AlN, O_N-O_N associate, charge state 0, C1 symmetry by RPBE at r2SCAN's lattice -> mean O–Al distance over 3 neighbors of the defect O with the shorter nearest-Al distance 1.819 Å, average O–Al bond length (3 bonds) for the defect O atom farther from its nearest Al 1.866 Å
reaction HfCpCl2* → HfCpCl* + Cl* on Hf/N-terminated HfN(100) by r2SCAN+rVV10//rev-vdW-DF2 (remark: the same calculation in rev-vdW-DF2 missed its lab check) -> forward activation barrier from the adsorbed reactant 0.44 eV
CHf (Fm3̄m, No. 225), palladium diffusion via vacancies, substituting for Hf, as a complex with a vacant Hf site by PBEsol on r2SCAN geometries (remark: not checked against measurements; a lower path may be missing; activation energies built on it missed their lab check) -> 3D migration barrier 5.85 eV, peak energy of the highest impurity–vacancy exchange step, measured from the most strongly bound impurity–vacancy pair 4.50 eV
zinc-blende GeSi, Fe_Si, an ordered alloy, charge 0, spin 2, about C3v symmetry, nucleus: Si with 4 Ge at 2.39 to 2.40 Å, 7.86 Å from the atom with the most spin, mean of 6 alike by HSE (remark: the isotropic part lacks core polarization) -> ²⁹Si isotropic hyperfine coupling constant -1.20 MHz, anisotropic part b of the silicon-29 hyperfine interaction (where A∥ = a + 2b) -0.29 MHz
clean MgO(100), Co atom (bonded to 7 C) of intact adsorbed CoCp(CO)2, areal coverage of 0.71 per square nanometer by r2SCAN ΔSCF on r2SCAN+rVV10 geometries (remark: its lab check passed, but had no case like this; its calibration, in a metal, may not carry over; less sure, as electrons probably drifted into a level that the hole pulls down; less sure for a transition metal in a compound) -> Co 2p3/2 core-level binding energy (CLBE, from the surface's pre-adsorption vacuum level, aligned to one measured peak) 786.16 eV
P on Ti's site in amorphous Ti42Si8N50, mean over sites by PBEsol on r2SCAN geometries (remark: not checked against measurements; a learned potential made the glass; some hops differ from the host atom's; other atoms move most in some hops; sites were chosen for an easy hop of the host's atom) -> vacancy-hop activation energy relative to Ti self-diffusion (migration barrier difference minus binding energy) -0.65 eV
H-covered diamond(111), neutral N atom on C's site, in-plane supercell area of 0.88 nm² by rev-vdW-DF2//r2SCAN+rVV10 (remark: r2SCAN+rVV10 missed its lab check; a carrier lies partly on the slab's underside; a state is metallic, and so sensitive to the k-mesh; includes a rearrangement of the surface; may include the trapping of the dopant's carrier) -> segregation energy from the eighth atomic layer to the second atomic layer (negative if favourable) -0.11 eV, segregation energy from the eighth atomic layer to the third atomic layer (negative if favourable) -0.42 eV
aqueous cleavage of the Si-O bond of Si(CH3)2-O in the ring Si(CH3)2O(SiH2O)2 (a cluster model of a low-k organosilicate) by HF with H3O⁺, microsolvated by 3 additional H2O, c(preassociated etchant) = 1 mol/L, direct path without an adduct by LC-ωPBE-D3(BJ)/SMD//B3LYP-D4 (remark: this method missed its lab check; the change with temperature is unreliable) -> log10 of the Eyring rate constant per bond (s⁻¹) at 80 °C and 1 M preassociated etchant -1.6
substitutional P on a Si site at the C54 TiSi₂(001)/N-terminated TiN(111) coincidence interface, interfacial area of 1.38 nm² per solute, 7:19 surface-cell matching, rotated 4.2°, strains of -3.1% and -3.6% applied to TiN, a the shortest and c the longest lattice axis by r²SCAN (remark: this method missed its lab check; an idealized interface, with no sites tried inside the TiN; may depend strongly on the coverage; the host has moments that may be an artifact; the conductor would break within itself first; the fracture surfaces are metastable) -> Rice-Wang ΔW_sep per solute, solute retained on the cleaved TiSi₂ surface (< 0 embrittling) -0.97 eV, ΔW_sep (solute on the TiSi₂ fracture surface) -0.11 J m⁻²
bare (010) surface of β-Ga₂O₃, reaction TiCl4 → TiCl3* + Cl* (dissociative adsorption), A = 1.37 nm² per surface cell by ωB97M-V//r2SCAN+rVV10 (remark: not checked against measurements) -> reaction energy for the lowest-energy site found, from separated reactants to product -4.63 eV
monoclinic HfO₂, V_O-Ba_Hf associate, charge -1, spin 1/2, on the O site with 3 Hf at a mean 2.08 Å, about C1 symmetry, nucleus: O with 4 Hf at 2.07 to 2.25 Å, 5.52 Å from the atom with the most spin by r2SCAN on HSE06 geometries -> spin density integrated over the atom's Voronoi cell 0.011 electrons
the gas-phase ion-pair formation e⁻ + SbCl2(NiPr2) → SbCl2⁻ + NiPr2⁺ (rearranged) + e⁻ by PBE0-D3(BJ)//ωB97X-D3(BJ) (remark: not checked against measurements; a ground state's spin is unsure) -> thermochemical onset at 0 K 5.16 eV
CaF₂ (111) surface, reaction Ca(py)* + 2 F* → Ca vacancy + CaF2(py)(g) (py = pyridine) at a top Ca atom (originally bonded to 7 F), surface area of 1.52 nm² per cell by r2SCAN+rVV10 (remark: not checked against measurements) -> desorption energy (E_des) of the etch product 6.15 eV
migration of Ru atoms along the symmetric Σ7 [1̄11] tilt grain boundary on the (321) plane in fcc Ir by r²SCAN (remark: this method missed its lab check) -> activation enthalpy of diffusion in the [1̄11] direction, including any defect formation enthalpy 2.93 eV, activation enthalpy of diffusion in the [14̄5] direction, including any defect formation enthalpy 2.95 eV
zinc-blende InP (F-43m), P on In's site next to Si on In's site, charge +2, spin 1/2, about Cs symmetry, nucleus: P with 1 Si at 2.28 Å and 2 In at 2.62 Å, with the most spin by PBEsol on HSE06 geometries (remark: the isotropic part lacks core polarization; in a test radical the isotropic part was over 25% off the all-electron value) -> ³¹P isotropic hyperfine interaction a_iso 605 MHz, ³¹P anisotropic hyperfine coupling constant b (A∥ = a + 2b) 92.5 MHz
bare Al(100) following sulfur adsorption, 0.8 × 10¹⁴ cm⁻² S added, surface area of 1.27 nm² per cell by RPBE//r2SCAN+rVV10 (remark: r2SCAN+rVV10 missed its lab check on level shifts) -> surface work function 4.29 eV, Δφ vs. the unmodified surface 0.05 eV
amorphous mixed oxide of indium, gallium and zinc in the atomic proportions 2:3:1, Ga atom (bonded to 4 O; 3.49 Å from the defect) at interstitial H (charge -1; as a hydroxyl; nearest metals Ga at 2.3 Å, Zn at 2.5 Å, In at 2.6 Å, Ga at 3.1 Å and In at 3.1 Å) by LAK on r2SCAN geometries (remark: such values missed their lab check; a learned potential made the glass; metals trap two of the electrons, and in HSE06 such forms are almost never as stable as charge +1; includes a lasting rearrangement of the glass) -> gallium-71 quadrupolar coupling C_Q 24.7 MHz
AsGa, Si_Ga-As_Ga associate, charge +1, atom: Si with 4 As at 2.32 to 2.40 Å, part of the defect by PBEsol ΔSCF on r2SCAN geometries (remark: such values missed their lab check; one k-point can split like atoms by about 0.3 eV; the frozen core may make Si's shifts 10 to 20% too large; less sure, as charge may have moved towards the hole) -> Si 2p binding energy minus that of silicon substituting for gallium in charge state +1 -0.18 eV
amorphous Ga-Zn oxide (Ga:Zn = 1:1), O atom (of a hydroxyl; neighbours Ga at 1.93 Å (which has 5 O), Zn at 1.98 Å (4 O), Zn at 2.31 Å (5 O); H at 0.972 Å; 0.97 Å from the defect) at interstitial H (charge -1; as a hydroxyl; nearest metals Zn at 2.4 Å, Ga at 2.4 Å, Zn at 2.4 Å, Zn at 2.6 Å and Ga at 3.2 Å) by LAK ΔSCF on r2SCAN geometries (remark: a learned potential made the glass; metals trap two of the electrons; includes a lasting rearrangement of the glass; without the cell's charged background, about 0.2 eV higher per unit of positive charge) -> XPS chemical shift ΔE_b of the O 1s level relative to its mean in the defect-free film 1.75 eV
wurtzite BeO (P63mc), interstitial Ta by DD-RSH-CAM (remark: the guest may have taken a host atom's site) -> shortest Ta–O separation, defect charge +4 1.86 Å, shortest Ta–O separation, defect charge +3 1.90 Å, shortest Ta–O separation, defect charge +1 1.98 Å
(101) surface of α-cristobalite SiO₂ with a single-silanol density of 4.9 nm⁻², etch step (*NH)SiF2(CH3) + HF(g) + H2O(g) → *NH2 + H2O(g) + SiF3(CH3)(g) (HF breaking the last Si-N back bond, with H2O as the proton's relay), simulation cell of 1.63 nm² by HSE06-D3(BJ)//r2SCAN+rVV10 with a CCSD(T) cluster correction (remark: r2SCAN+rVV10 missed its lab check on barriers) -> activation energy from the adsorbed state 0.78 eV, energy of the transition state with respect to the infinitely separated reactants -0.43 eV, transition-state energy relative to the adsorbed products 0.85 eV, largest forward energy span between any two states of the reaction profile, including desorption 0.80 eV
NiSi₂ (Fm3̄m, No. 225), chromium diffusion via vacancies, substituting for Ni, as a complex with a vacant Ni site by RPBE on r2SCAN geometries (remark: not checked against measurements; activation energies built on it missed their lab check) -> 3D migration barrier 3.00 eV, peak energy of the highest impurity–vacancy exchange step, measured from the most strongly bound impurity–vacancy pair 3.00 eV
Cu_Ga near the a-HfO₂/a-InGaZnO₄ interface, 3.1 Å into the a-InGaZnO₄ from interface 1 by TASK (remark: one site in one model) -> (0/-1) charge transition level above the VBM of amorphous InGaZnO₄ 1.37 eV
3R-MoS2 (R3m), H on S's site, on the 3a site with 3 Mo neighbours at a mean 2.40 Å by DD-RSH-CAM (remark: a charge may not be stable; this method missed its lab check) -> (+/0) CTL above the VBM 0.11 eV, (+/0) CTL below the CBM 1.21 eV
In-Ga-O in the amorphous phase (In:Ga at. ratio 2:1), O atom (bonded to 3 In; 3.38 Å from the defect) at interstitial H (charge -1; as a hydroxyl; nearest metals Ga at 2.3 Å, In at 2.4 Å, In at 2.5 Å, In at 2.7 Å and In at 2.8 Å) by r²SCAN (remark: such values missed their lab check; a learned potential made the glass; it may ionize in a larger cell; metals trap two of the electrons, and in HSE06 such forms are almost never as stable as charge +1) -> C_Q(¹⁷O) -3.73 MHz, η (EFG) 0.83
Al₃Ni₂ (P3̄m1, No. 164), Pᵢ, lowest-energy site, P kicks out Al and occupies its site, P coordinated by 6 Ni and 4 Al, host Al displaced off-lattice by r²SCAN -> partial charge on phosphorus from Bader analysis -0.72 e, P Bader volume 15.6 Å^3
diffusion of the pair of substitutional P and a vacancy on Si sites along the (211) twin boundary in C11b MoSi2 by r²SCAN (remark: not checked against measurements) -> energy change on moving the defect from bulk MoSi₂ to the boundary (negative if energetically favourable) -0.91 eV
RuSi (Pm3̄m, No. 221), Nbᵢ by PBEsol on r2SCAN geometries (remark: not checked against measurements; it pushes an atom of Si off its site) -> Nb defect formation energy (reference: elemental bulk Nb) 7.10 eV
aqueous H₃O⁺-assisted acid hydrolysis of the Si-H bond in the Si model cluster SiH₂(SiH₃)-H, adduct-free direct pathway, 1 M etchant, 3 added explicit waters by r2SCAN-D4/SMD//B3LYP-D4 (remark: this method missed its lab check; a structure keeps a stray imaginary mode; probably too high, as the hydronium must stay beside the bond) -> relative Gibbs energy of the post-reaction complex (25 °C, separated reactants as zero) -5.6 kJ mol⁻¹
amorphous mixed oxide of indium, gallium and zinc in the atomic proportions 1:1:4, Ga atom (with a share of the trapped electrons; neighbours O at 1.89, 1.91 and 1.94 Å; nearest metal Zn at 2.56 Å; 1.51 Å from the defect) at an O vacancy with one H 2.1 Å away (charge -1; as H on metal; the missing O was bonded to 1 Ga and 2 Zn; the metals nearest to the vacant site are Ga at 1.5 Å, Zn at 1.6 Å, Zn at 1.9 Å, Ga at 3.3 Å and Zn at 3.4 Å) by LAK ΔSCF on r2SCAN geometries (remark: not checked against measurements; a learned potential made the glass; it may ionize in a larger cell; metals trap two of the electrons, and in HSE06 such forms are almost never as stable as charge +1; without the cell's charged background, about 0.2 eV higher per unit of positive charge) -> XPS chemical shift ΔE_b of the Ga 2p level relative to its mean in the defect-free film -0.30 eV
BN (F-43m), (111) surface, 18.8 Å slab, relaxed in the 1×1 cell, cut between atomic planes 1.56 Å apart, with B outermost on one side and N on the other, on the side cut with B outermost, for the N atom 0.36 Å below the outermost atom by r²SCAN (remark: may depend on the slab's thickness; the slab has begun to turn into another phase) -> vertical shift from the bulk lattice site (positive towards the vacuum) 0.07 Å, in-plane displacement from the bulk position 0.00 Å, q_Bader -2.31 e, minimum N-B distance 1.517 Å, on-site magnetic moment m 0.03 Bohr magnetons
In-Ga-O in the amorphous phase (In:Ga at. ratio 1:2), Ga atom (bonded to 5 O; 3.99 Å from the defect) at interstitial H (charge +1; as a hydroxyl; nearest metals Ga at 2.4 Å, Ga at 2.4 Å, Ga at 3.0 Å, Ga at 3.1 Å and In at 3.4 Å) by HSE06 on r2SCAN geometries (remark: such values missed their lab check; a learned potential made the glass) -> gallium-71 quadrupolar coupling C_Q 8.7 MHz